DFT results

Formula & Symmetry & Case & Theory & Result \\
\hline
V$_{4}$W$_{5}$ intermetallic & I4/mmm & (110) facet, 13.0 Å thick film & PBEsol+DMFT & max. long-lived d moment (PM state) 0.299 μ_B; largest instantaneous d-shell magnetic moment 1.887 μ_B; quasiparticle mass enhancement 1.133 \\
chromium manganese indium nitride CrMn$_{2}$InN & Cmmm & neutral Mn-on-Cr antisite defect, periodic cell with 30 atoms & PBEsol+DMFT & max. long-lived d moment (PM state) 2.051 μ_B; largest instantaneous d-shell magnetic moment 2.714 μ_B \\
orthorhombic CoSe2 & Pnnm & (010) surface, 8.6 Å film & PBEsol+DMFT & max. long-lived d moment (PM state) 0.480 μ_B; largest instantaneous d-shell magnetic moment 1.454 μ_B; quasiparticle mass enhancement 1.740 \\
RuCo$_{2}$Ni$_{2}$ intermetallic & C2/m & (100) facet, 10.8 Å thick film & PBEsol+DMFT & max. long-lived d moment (PM state) 0.986 μ_B; largest instantaneous d-shell magnetic moment 1.680 μ_B; quasiparticle mass enhancement 2.261 \\